When ZnNiRhHf (space group I-4m2) is calculated with DFT-PBEsol, the bulk resistivity × MFP, directional mean is 13.32 10⁻¹⁶ Ω m², the basal-plane ρλ is 39.44 10⁻¹⁶ Ω m², the ρλ along the c-axis is 5.729 10⁻¹⁶ Ω m², the Poisson's ratio (Hill) is 0.347, the polycrystalline longitudinal sound velocity is 4.771 km s⁻¹ and the transverse wave speed cT in a polycrystalline solid is 2.309 km s⁻¹.

When ordered Hg0.5Zn0.5S (space group Pmn2_1) is calculated with DFT (LDA), the E_f is -0.58 eV/atom.

We ran r²SCAN+D3(BJ) on SrTiP2O8 (space group C2/m) (remark: without LO-TO splitting) and found that its highest phonon wavenumber at q = 0 (without LO–TO splitting) is 1201 1/cm.

When Cs3KCu3Ag (space group Pmm2) is calculated with PET-OMAD-S (machine-learned potential), the E_f is 0.34 eV/atom.

When Zn2Cd2Se3Te (space group Pm) is calculated with DFT (LDA), the calculated direct gap Eg,dir is 0.436 eV.

We ran DFT-HSE06 on RhIr3Co2Ta2 (space group Fmmm) and found that its calculated energy band gap is 0.00 eV.

We ran SCAN+rVV10 on AgCuCo2O4 (space group P-6m2) and found that its calculated direct gap Eg,dir is 1.799 eV.

When B4N2AsP (space group Pm) (at 4.5 GPa) is calculated with DFT-HSE06, the minimum optical phonon frequency ω_min at the Γ point (imaginary modes negative) is 168.4 1/cm.

We ran DFT-PBEsol on InZr8 (space group I4/mmm) (remark: without LO-TO splitting) and found that its highest phonon wavenumber at q = 0 (without LO–TO splitting) is 180 1/cm.

When VMo3 (space group Cmcm) is calculated with DFT-r2SCAN, the density of electronic states g(E) within roughly 0.2 eV on either side of the Fermi level is 0.519 states/eV per atom.

We ran PET-MAD-S 1.6 (machine-learned potential) on SrBaFr2F6 (space group Fm-3m) (+2% biaxial strain in the (111) plane, other dimensions held) and found that its E_strained − E_unstrained is 5.013 meV/atom and its mean biaxial stress (tension positive) is 1.581 GPa.

When HgPb3Te4 (space group P4/mmm) is calculated with PET-MAD-S 1.6 (machine-learned potential), the V/N is 33.6 Å³ per atom.

When Au2Sr (space group Fd-3m) is calculated with DFT (LDA) (remark: without LO-TO splitting), the highest phonon wavenumber at q = 0 (without LO–TO splitting) is 177 1/cm.

We ran DFT (LDA) on Ga3AlN2As2 (space group P3m1) and found that its density of electronic states g(E) within roughly 0.2 eV on either side of the Fermi level is 0.093 states/eV per atom.

When As4Te3 (space group R-3m) (at 1.5 GPa) is calculated with r²SCAN+rVV10, the density of electronic states g(E) within roughly 0.2 eV on either side of the Fermi level is 0.098 states/eV per atom.

We ran DFT-HSE06 on B8As7P (space group P3m1) and found that its calculated energy band gap is 1.72 eV.